Calculated properties

With r2SCAN molecular dynamics, we obtain for one impact of a neutral 25 eV Xe atom on amorphous SiO2 with 1.4 free OH per nm² (incident along the normal, on a line that passes 0.34 Å from O 0.6 Å below the top and 1.46 Å from Si 1.2 Å below the top, slab at 0 K, at the moment of the greatest force on the projectile) (remark: one trajectory, not a mean; a learned potential made the glass) a F$_{net}$ on the projectile of 11.7 eV/Å, a projectile distance to the closest oxygen atom of 2.11 Å and a projectile depth coordinate measured from the host's highest atom (positive into the solid) of -0.97 Å.